Computed values

crystal, system, method, remark, result
an isolated pair of neutral Ar and Ba atoms, lowest electronic state found, scalar-relativistic r2SCAN, -, E(next) − E(lowest) for the electron configurations found at R = 1.2 Å 0.07 eV; E(next) − E(lowest) for the electron configurations found at R = 1.3 Å 0.33 eV; E(next) − E(lowest) for the electron configurations found at R = 1.4 Å 0.24 eV; E(next) − E(lowest) for the electron configurations found at R = 1.5 Å 0.02 eV; E(next) − E(lowest) for the electron configurations found at R = 1.6 Å 0.35 eV; E(next) − E(lowest) for the electron configurations found at R = 1.8 Å 0.61 eV
rearranged form of amorphous SiO2 with OH, "recoil ejection of H from the surface, kick along the outward normal to the H atom, which has 1 H-O bond to the surface and is outermost, 1.45 nm² cell at 0 K", RPBE on r2SCAN geometries, not checked against measurements; a learned potential made the glass, energy cost of removing a neutral hydrogen atom with all atomic positions fixed 5.30 eV
anatase (TiO2), "Si interstitial, in the lowest form on its migration path", r²SCAN, not checked against measurements, "lowest eigenvalue of the elastic dipole tensor in charge state +4, with the Fermi level at the VBM (positive for lattice expansion) 15.5 eV; intermediate principal value of the elastic dipole tensor (positive = expansive) for charge state +4, Fermi level at the VBM 18.9 eV; largest principal value of the elastic dipole tensor in charge state +4 with the Fermi level at the VBM (positive for lattice expansion) 19.5 eV"
clean (111) surface of copper, "reaction Zr(NMe2)4 → C8H23N4Zr* + H* (by C-H scission; Zr(NMe2)4 = tetrakis(dimethylamido)zirconium), 0.88 nm² cell, gas at 10 Pa", transition-state theory on optB88-vdW//r2SCAN+rVV10, r2SCAN+rVV10 missed its lab check on sticking probabilities; assumes that the H is carried off; crowded by its periodic images; with estimated vibrations, "log10 of the site-normalized net reaction rate in s⁻¹ at 150 °C, with competing channels neglected 4.2; log10 of the site-normalized net reaction rate in s⁻¹ at 250 °C, with competing channels neglected 4.1; log10 of the site-normalized net reaction rate in s⁻¹ at 350 °C, with competing channels neglected 3.3; log10 of the site-normalized net reaction rate in s⁻¹ at 450 °C, with competing channels neglected 2.3"